Computed values

HSE06 hybrid DFT gives a Li(i)^{0} center in ordered CaSn0.5Ge0.5Se2 in P2/m, monoclinic (relative to the pure elements, supercell of 32 atoms) (remark: doubtful: it includes the strain energy of another functional's geometry) a formation energy of 0.1 eV.
DD-RSH-CAM gives Li2Cu2TiS4 in I-42m, tetragonal a calculated maximum bandgap in the neighbourhood of the Fermi energy of 3.557 eV and a calculated HOMO-LUMO gap of 3.557 eV.
HSE06 hybrid DFT predicts that a Va(Nb)^{0} center (site 4 of 5) in Nb14WFe in P4/mmm, tetragonal (32-atom supercell) has a density of electronic states g(E) within roughly 0.4 eV on either side of the Fermi level of 0.842 states/eV per atom, a spin polarization near EF of -2.82 % and a largest local magnetic moment (spin contribution) of 3.089 Bohr magnetons.
r2SCAN meta-GGA gives a N(O) center in Zr3NbO in R-3m, rhombohedral (1 in every 7 substituted) a density of electronic states g(E) within roughly 0.4 eV on either side of the Fermi level of 0.697 states/eV per atom.
rMS-RPBEl predicts that CrAl12 (001) in Im-3, cubic (7.5 Å thick) has a net magnetization of 0.1 Bohr magnetons per atom.
rev-vdW-DF2 gives an I(S) center (site 5 of 10) in Ta2NbMo2S10 in P1, triclinic (1 in every 20 substituted) (remark: doubtful: it includes the strain energy of another functional's geometry) a substitutional energy of 0.6 eV.
r2SCAN+D3(BJ)-ATM+SOC predicts that a Va(Ti)^{0} center (site 3 of 3) in TiWCN in P3, trigonal (relative to the pure elements, supercell of 36 atoms) (remark: doubtful: it includes the strain energy of another functional's geometry) has a formation energy of 7.2 eV.
PBEsol+DMFT predicts that Rb2LiCrI6 in P-3m1, trigonal has a largest paramagnetic-state d-shell local moment at long times of 3.373 Bohr magnetons and a largest instantaneous d-shell magnetic moment of 3.553 Bohr magnetons.
GGA-PBEsol predicts that In3Se2S2 (001) in C2/m, monoclinic (19.9 Å thick) has a surface formation energy of 0.3 J m⁻².
PBEsol+D3(BJ) gives a Bi(Cd) center in chalcopyrite CdSiP2 (1 in every 10 substituted) (remark: doubtful: the moment doesn't fit the electron count, so bands are partly filled on this k-mesh) a net μ_spin per cell of 0.866 Bohr magnetons and a largest local magnetic moment (spin contribution) of 0.202 Bohr magnetons.
PET-OMAD-S (machine-learned potential) predicts that Ti3MoC3 in Cmcm, orthorhombic has a frequency of the lowest Γ-point optical mode (negative values denote imaginary frequencies) of 151.3 1/cm.
r2SCAN meta-GGA gives SrCu3Si2 (10-10) in P63/mmc, hexagonal (3.5 Å thick) an E_vac − EF of 3.5 eV.
MS-B86bl predicts that Co4Cu (0001) in R-3m, rhombohedral (10.1 Å thick) has a net magnetization of 1.4 Bohr magnetons per atom.
GGA-PBEsol gives a Va(Al)^{0} center (13-fold site) in RuGa2Al6 in P31m, trigonal (relative to the pure elements, supercell of 27 atoms) a formation energy of 0.8 eV.
TM gives Mg4NiCu (101) in P4/mcc, tetragonal (4.0 Å thick) an E_vac − EF of 3.5 eV.
HSE06 hybrid DFT predicts that ScVB4 in P6/mmm, hexagonal has a calculated energy gap of 0.0 eV.
GGA-PBEsol gives a Ti(Pt)^{0} center in Ti3PtSi4 in Pm, monoclinic (32-atom supercell) a density of electronic states g(E) within roughly 0.4 eV on either side of the Fermi level of 0.583 states/eV per atom.
r2SCAN meta-GGA gives HfCrN in P4/nmm, tetragonal a density of electronic states g(E) within roughly 0.2 eV on either side of the Fermi level of 0.491 states/eV per atom.
r2SCAN meta-GGA predicts that a N(i)^{0} center in NbTi5Si6 in Immm, orthorhombic (24-atom supercell) has a density of electronic states g(E) within roughly 0.4 eV on either side of the Fermi level of 0.507 states/eV per atom.
r2SCAN meta-GGA predicts that Ti3MnPd4 (110) in P4/mmm, tetragonal (4.4 Å thick) (remark: doubtful) has a net magnetization of 0.0 Bohr magnetons per atom.
DSH predicts that an Al(Zn) center (next to 4 Te) in Zn3STe2 in C222, orthorhombic (1 in every 12 substituted) has a calculated HOMO-LUMO gap of 0.000 eV.
r2SCAN+SOC predicts that a Sr(Ba) center in BaLaTi2O6 in P4/mmm, tetragonal (1 in every 4 substituted) has a density of electronic states g(E) within roughly 0.4 eV on either side of the Fermi level of 0.276 states/eV per atom.
HISS predicts that a Fe(Ti) center in Ti2C in I41/amd, tetragonal (1 in every 16 substituted) has a density of electronic states g(E) within roughly 0.4 eV on either side of the Fermi level of 0.335 states/eV per atom, a spin polarization near EF of 8.68 %, a net μ_spin per cell of 3.656 Bohr magnetons and a largest local magnetic moment (spin contribution) of 3.192 Bohr magnetons.
r2SCAN meta-GGA predicts that an Ag(Al)^{0} center in AgAl in P-3, trigonal (36-atom supercell) has a density of electronic states g(E) within roughly 0.4 eV on either side of the Fermi level of 0.228 states/eV per atom.